Simulation summary

SevenNet-0+D3(BJ) (machine-learned potential) predicts that triclinic As₂OS₂ (#1) has a V/N of 19.7 Å³/atom.
DFT-PBEsol predicts that tetragonal Mo₃VTa₈ (#107) has a V/N of 16.6 Å³/atom.